## Al5Si4C4N5 (P3m1)
r2SCAN+rVV10 results
calculated density: 3.25 g/cm³
formation energy ΔEcp relative to the most competing phases: 41 meV atom⁻¹
cohesive energy: 6.19 eV atom⁻¹

## Cu3AsSe2 (P-6m2)
r2SCAN results
calculated density: 5.93 g/cm³
cohesive energy: 3.37 eV atom⁻¹
electronic density of states at the Fermi level N(EF): 0.371 per eV per atom

## WLa2O6 (Fddd)
r2SCAN results
calculated density: 7.17 g/cm³
formation energy ΔEcp relative to the most competing phases: 199 meV atom⁻¹
cohesive energy: 6.73 eV atom⁻¹

## Be11PtSe12 (Fdd2), (101) surface
r2SCAN results
remark: perhaps lowered by a distortion
surface energy per unit area: 0.06 J m⁻²